[SevenNet-0 (machine-learned potential)] FeGa2Te4 in P-42m (remark: not the ground state): GH = 10.72 GPa, polycrystalline Young's modulus (Hill) = 28.17 GPa, elastic modulus C11 = 35.51 GPa, elastic modulus C12 = 18.79 GPa, elastic modulus C13 = 20.34 GPa, elastic modulus C33 = 36.94 GPa
[DFT-LDA] CuAu-type InGaP2: V/N = 22.2 Å³/atom
[GGA-PBE] PtNi2GeSi2 in Pmm2, external pressure of 16 GPa: DOS within ~0.4 eV of EF = 0.259 states/eV per atom
[GGA-PBE] Ba2LaNbO6 in C2/m: computed direct band gap = 3.311 eV
[r2SCAN+D3(BJ)] ZnI2 in P4_2/nmc (remark: doubtful): mh* (harmonic average over directions) = 0.722 m0
[PBE+U] Eu2Ag2Ge3 in Cmcm: formation energy = -0.44 eV atom⁻¹
[GGA-PBE] In2Ga5As7 in P1, ε_biax = +1.2% in the (100) plane (remark: doubtful: it relaxed to a cell whose proportions differ from the given one's by over 8%): strain-induced change in total energy = 2.456 meV per atom, average in-plane stress (tensile positive) = 1.325 GPa
[GGA-PBE] FeNi2Ge in P4/mmm, -1% biaxial strain in the (001) plane (remark: not the ground state): V/N = 11.6 Å³/atom
[PET-OMat-S (machine-learned potential)] GeSb2S2Te2 in Cm: formation energy = -0.09 eV atom⁻¹
[MACE-MPA-0 (machine-learned potential)] Ru3NiCuAl3 in Amm2, -0.5% biaxial strain in the (001) plane: V/N = 13.1 Å³/atom
[MACE-MPA-0 (machine-learned potential)] SnGe in R3m, ε_biax = +1.6% in the (0001) plane, all other strains zero: strain-induced change in total energy = 4.259 meV per atom, average in-plane stress (tensile positive) = 1.383 GPa
[Tersoff (force field)] SiGe in P21/m, -2.4% biaxial strain in the (001) plane: minimum optical phonon frequency ω_min at the Γ point (imaginary modes negative) = 126.0 1/cm
[r2SCAN meta-GGA] SnSi2 in I-4m2, ε_biax = +0.8% in the (110) plane (remark: without LO-TO splitting): highest optical phonon frequency at Γ = 441 1/cm
[DFT-LDA] Ge2SbSe2I3 in Cmcm: mh* (harmonic average over directions) = 1.483 m0
[GGA-PBEsol] NbWS2Te2, sheet, -0.5% biaxial strain in its plane: computed band gap = 0.00 eV
[GGA-PBEsol] NaBaHfBiO6 in F-43m: V/N = 14.2 Å³/atom